{"formula": "B₂MnMo", "sg": "Amm2", "xc": "r²SCAN", "remark": "metallic, and in good metals electrons carry most of the heat", "bulk/shear modulus ratio": 1.34, "longitudinal sound velocity v_L [km s⁻¹]": 8.26, "shear sound velocity [km s⁻¹]": 5.06, "average acoustic velocity [km s⁻¹]": 5.58, "θ_Debye [K]": 783, "glass limit of κ_lat [W/mK]": 2.3}
{"formula": "NiAs-type FeN", "sg": "P63/mmc", "xc": "r²SCAN", "remark": "metallic, and in good metals electrons carry most of the heat", "bulk/shear modulus ratio": 0.77, "longitudinal sound velocity v_L [km s⁻¹]": 5.84, "shear sound velocity [km s⁻¹]": 4.03, "average acoustic velocity [km s⁻¹]": 4.38, "θ_Debye [K]": 635, "glass limit of κ_lat [W/mK]": 1.8}
{"formula": "Cu₄MgNd", "sg": "F4̄3m", "xc": "r²SCAN", "remark": "metallic, and in good metals electrons carry most of the heat", "bulk/shear modulus ratio": 2.35, "longitudinal sound velocity v_L [km s⁻¹]": 4.51, "shear sound velocity [km s⁻¹]": 2.35, "average acoustic velocity [km s⁻¹]": 2.63, "θ_Debye [K]": 311, "glass limit of κ_lat [W/mK]": 0.81}
{"formula": "AuSe₂", "sg": "P2₁/m", "xc": "r²SCAN", "bulk/shear modulus ratio": 1.88, "longitudinal sound velocity v_L [km s⁻¹]": 2.49, "shear sound velocity [km s⁻¹]": 1.39, "average acoustic velocity [km s⁻¹]": 1.54, "θ_Debye [K]": 159, "glass limit of κ_lat [W/mK]": 0.35}
{"formula": "B₆Ta₂Ti₃", "sg": "Cmmm", "xc": "r²SCAN", "remark": "metallic, and in good metals electrons carry most of the heat", "bulk/shear modulus ratio": 1.16, "longitudinal sound velocity v_L [km s⁻¹]": 8.15, "shear sound velocity [km s⁻¹]": 5.16, "average acoustic velocity [km s⁻¹]": 5.68, "θ_Debye [K]": 779, "glass limit of κ_lat [W/mK]": 2.2}
{"formula": "ordered In₀.₅Al₀.₅I₂", "sg": "P2₁/m", "xc": "r2SCAN+rVV10", "bulk/shear modulus ratio": 2.09, "longitudinal sound velocity v_L [km s⁻¹]": 2.03, "shear sound velocity [km s⁻¹]": 1.10, "average acoustic velocity [km s⁻¹]": 1.23, "θ_Debye [K]": 106, "glass limit of κ_lat [W/mK]": 0.20}
{"formula": "In₃S₅Tl", "sg": "C2/m", "xc": "r²SCAN", "bulk/shear modulus ratio": 2.26, "longitudinal sound velocity v_L [km s⁻¹]": 3.34, "shear sound velocity [km s⁻¹]": 1.77, "average acoustic velocity [km s⁻¹]": 1.97, "θ_Debye [K]": 203, "glass limit of κ_lat [W/mK]": 0.46}
{"formula": "Ag2ZnO2", "sg": "P43212", "xc": "r²SCAN", "bulk/shear modulus ratio": 3.85, "longitudinal sound velocity v_L [km s⁻¹]": 4.41, "shear sound velocity [km s⁻¹]": 1.94, "average acoustic velocity [km s⁻¹]": 2.19, "θ_Debye [K]": 269, "glass limit of κ_lat [W/mK]": 0.79}
{"formula": "CuSe₄Zr₂", "sg": "Fd3̄m", "xc": "r²SCAN", "remark": "metallic, and in good metals electrons carry most of the heat", "bulk/shear modulus ratio": 3.03, "longitudinal sound velocity v_L [km s⁻¹]": 4.47, "shear sound velocity [km s⁻¹]": 2.14, "average acoustic velocity [km s⁻¹]": 2.41, "θ_Debye [K]": 251, "glass limit of κ_lat [W/mK]": 0.60}
{"formula": "NiAu2GaO4", "sg": "P-3m1", "xc": "r2SCAN+U", "remark": "metallic, and in good metals electrons carry most of the heat", "bulk/shear modulus ratio": 3.05, "longitudinal sound velocity v_L [km s⁻¹]": 4.94, "shear sound velocity [km s⁻¹]": 2.36, "average acoustic velocity [km s⁻¹]": 2.66, "θ_Debye [K]": 347, "glass limit of κ_lat [W/mK]": 1.0}
{"formula": "CsNdS₂", "sg": "R3̄m", "xc": "r2SCAN+rVV10", "bulk/shear modulus ratio": 1.72, "longitudinal sound velocity v_L [km s⁻¹]": 4.13, "shear sound velocity [km s⁻¹]": 2.37, "average acoustic velocity [km s⁻¹]": 2.63, "θ_Debye [K]": 250, "glass limit of κ_lat [W/mK]": 0.50}
{"formula": "BaMgO₈Ru₂", "sg": "P3̄", "xc": "r²SCAN", "bulk/shear modulus ratio": 1.07, "longitudinal sound velocity v_L [km s⁻¹]": 3.51, "shear sound velocity [km s⁻¹]": 2.26, "average acoustic velocity [km s⁻¹]": 2.48, "θ_Debye [K]": 296, "glass limit of κ_lat [W/mK]": 0.72}
{"formula": "AgMo6Se8", "sg": "R-3", "xc": "r²SCAN", "remark": "metallic, and in good metals electrons carry most of the heat", "bulk/shear modulus ratio": 4.36, "longitudinal sound velocity v_L [km s⁻¹]": 3.16, "shear sound velocity [km s⁻¹]": 1.33, "average acoustic velocity [km s⁻¹]": 1.50, "θ_Debye [K]": 162, "glass limit of κ_lat [W/mK]": 0.43}
{"formula": "Fe₄HfMn", "sg": "F4̄3m", "xc": "r²SCAN", "remark": "metallic, and in good metals electrons carry most of the heat", "bulk/shear modulus ratio": 1.73, "longitudinal sound velocity v_L [km s⁻¹]": 5.04, "shear sound velocity [km s⁻¹]": 2.88, "average acoustic velocity [km s⁻¹]": 3.20, "θ_Debye [K]": 401, "glass limit of κ_lat [W/mK]": 1.1}
{"formula": "AlCu₅Pd₄", "sg": "P1̄", "xc": "r²SCAN", "remark": "metallic, and in good metals electrons carry most of the heat", "bulk/shear modulus ratio": 3.14, "longitudinal sound velocity v_L [km s⁻¹]": 4.99, "shear sound velocity [km s⁻¹]": 2.36, "average acoustic velocity [km s⁻¹]": 2.65, "θ_Debye [K]": 336, "glass limit of κ_lat [W/mK]": 0.97}
{"formula": "Ba₂Ga₇Ge", "sg": "P4̄m2", "xc": "r²SCAN", "remark": "metallic, and in good metals electrons carry most of the heat", "bulk/shear modulus ratio": 1.54, "longitudinal sound velocity v_L [km s⁻¹]": 4.06, "shear sound velocity [km s⁻¹]": 2.39, "average acoustic velocity [km s⁻¹]": 2.65, "θ_Debye [K]": 280, "glass limit of κ_lat [W/mK]": 0.62}